Computed values

r²SCAN shifted to the HSE06 gap gives As2 Be1 K2 Mg1 (Ibam) a calculated absorption onset energy minus bandgap of 0.10 eV, a photon energy hν at the 10 per micron onset of direct absorption of 2.95 eV, a 589 nm absorption coefficient due to k-conserving transitions of 1.0 per μm and an ideal PCE at 0.5 μm absorber thickness (direct transitions only) of 18.9 %. r²SCAN+rVV10 shifted to the HSE06 gap gives KZnAs (P63/mmc) a calculated absorption onset energy minus bandgap of 0.02 eV, a photon energy hν at the 10 per micron onset of direct absorption of 1.94 eV, a 589 nm absorption coefficient due to k-conserving transitions of 13 per μm and an ideal PCE at 0.5 μm absorber thickness (direct transitions only) of 31.9 %. r²SCAN shifted to the HSE06 gap predicts that Mg9 Si5 (R32) has a calculated absorption onset energy minus bandgap of 0.32 eV, a photon energy hν at the 10 per micron onset of direct absorption of 1.08 eV, a 589 nm absorption coefficient due to k-conserving transitions of 65 per μm and an ideal PCE at 0.5 μm absorber thickness (direct transitions only) of 3.4 %. r²SCAN+rVV10 shifted to the HSE06 gap gives Pb4Te3I2 (C2/m) a calculated absorption onset energy minus bandgap of 0.11 eV, a photon energy hν at the 10 per micron onset of direct absorption of 2.09 eV, a 589 nm absorption coefficient due to k-conserving transitions of 11 per μm and an ideal PCE at 0.5 μm absorber thickness (direct transitions only) of 26.2 %. r²SCAN shifted to the HSE06 gap predicts that AgPO4 (C2/c) has a calculated absorption onset energy minus bandgap of 0.10 eV, a photon energy hν at the 10 per micron onset of direct absorption of 2.87 eV, a 589 nm absorption coefficient due to k-conserving transitions of 0.00 per μm and an ideal PCE at 0.5 μm absorber thickness (direct transitions only) of 12.7 %. r²SCAN+rVV10 shifted to the HSE06 gap predicts that K4 Np1 Se8 Y3 (R-3m) has a calculated absorption onset energy minus bandgap of 0.05 eV, a photon energy hν at the 10 per micron onset of direct absorption of 4.04 eV, a 589 nm absorption coefficient due to k-conserving transitions of 0.91 per μm and an ideal PCE at 0.5 μm absorber thickness (direct transitions only) of 19.6 %. r²SCAN shifted to the HSE06 gap predicts that Cd1 O3 Pd1 (R-3) has a calculated absorption onset energy minus bandgap of 0.19 eV, a photon energy hν at the 10 per micron onset of direct absorption of 2.74 eV, a 589 nm absorption coefficient due to k-conserving transitions of 0.00 per μm and an ideal PCE at 0.5 μm absorber thickness (direct transitions only) of 9.0 %. r²SCAN+rVV10 shifted to the HSE06 gap gives Bi2 Cs3 Se6 Tm1 (C2/m) (remark: 4f levels left out) a calculated absorption onset energy minus bandgap of 0.51 eV, a photon energy hν at the 10 per micron onset of direct absorption of 2.96 eV, a 589 nm absorption coefficient due to k-conserving transitions of 0.00 per μm and an ideal PCE at 0.5 μm absorber thickness (direct transitions only) of 6.1 %. r²SCAN+U shifted to the HSE06 gap predicts that Fr3 O8 V3 (P-3m1) has a calculated absorption onset energy minus bandgap of 0.84 eV, a photon energy hν at the 10 per micron onset of direct absorption of 3.55 eV, a 589 nm absorption coefficient due to k-conserving transitions of 0.00 per μm and an ideal PCE at 0.5 μm absorber thickness (direct transitions only) of 3.9 %. r²SCAN+U shifted to the HSE06 gap gives Ca2 Mo1 O6 Y1 (C2/m) a calculated absorption onset energy minus bandgap of 1.08 eV, a photon energy hν at the 10 per micron onset of direct absorption of 3.38 eV, a 589 nm absorption coefficient due to k-conserving transitions of 0.66 per μm and an ideal PCE at 0.5 μm absorber thickness (direct transitions only) of 8.4 %. r²SCAN shifted to the HSE06 gap predicts that Ge1 Mg2 N4 Sn1 (Pmn21) has a calculated absorption onset energy minus bandgap of 0.06 eV, a photon energy hν at the 10 per micron onset of direct absorption of 3.86 eV, a 589 nm absorption coefficient due to k-conserving transitions of 0.00 per μm and an ideal PCE at 0.5 μm absorber thickness (direct transitions only) of 7.2 %. r²SCAN shifted to the HSE06 gap gives Bi2 Mg1 S4 (C2/m) a calculated absorption onset energy minus bandgap of 0.18 eV, a photon energy hν at the 10 per micron onset of direct absorption of 2.94 eV, a 589 nm absorption coefficient due to k-conserving transitions of 0.00 per μm and an ideal PCE at 0.5 μm absorber thickness (direct transitions only) of 11.2 %.